Calculated properties

We ran DFT-r2SCAN on monoclinic HfZr2Ni4As4 (Pm) and found that its calculated electronic band gap is 0.00 eV.
We ran r2SCAN+rVV10 on rhombohedral Cs2RbAu3Sb2 (R-3m) and found that its E_hull is 32 meV/atom, its cohesive energy is 2.94 eV per atom, its crystal density is 6.97 g/cc and its ΔH_f (incl. SOC) is -0.500 eV per atom.
We ran DFT-r2SCAN on monoclinic Y2Mn2Ge2C (C2/m) and found that its electric field gradient V_zz at Y is -3.07 ×10²¹ V/m², its η of the EFG at Y is 0.96, its electric field gradient V_zz at Mn is -5.26 ×10²¹ V/m², its η of the EFG at Mn is 0.26, its magnitude of C_Q(Mn) is 42.0 MHz and its highest-frequency Mn NQR line is 12.4 MHz.
We ran r2SCAN+U shifted to the HSE06 gap on monoclinic Tl3CeBr6 (P21/c) and found that its direct absorption onset at α = 1 μm⁻¹ is 5.40 eV, its calculated offset of the absorption onset above the band gap is 1.06 eV, its direct absorption onset at α = 10 μm⁻¹ is 6.48 eV, its coefficient of direct absorption for 589 nm light is 0.00 per μm and its theoretical maximum power conversion efficiency of a 0.5 μm thick solar cell from direct absorption is 0.0 %.
We ran DFT-r2SCAN on monoclinic CeEr2YN4 (P2/m) and found that its mean atomic volume is 14.7 Å³ per atom.
We ran DFT-r2SCAN on tetragonal SrLa3Zn4 (P4/mmm) and found that its electric field gradient V_zz at Sr is 0.31 ×10²¹ V/m², its η of the EFG at Sr is 0.00, its magnitude of C_Q(Sr) is 2.27 MHz, its highest-frequency Sr NQR line is 0.379 MHz, its electric field gradient V_zz at Zn is -0.45 ×10²¹ V/m² and its η of the EFG at Zn is 0.36.
We ran DFT-HSE06 on trigonal Ba3TiNb2O9 (P-3m1) and found that its calculated electronic band gap is 0.00 eV.
When hexagonal ordered Sc2Sn0.5Ge0.5C (P-6m2) is calculated with DFT-r2SCAN, the minimum Sc–C interatomic distance is 2.27 Å, the minimum Sc–Ge interatomic distance is 2.94 Å and the minimum Sc–Sn interatomic distance is 3.18 Å.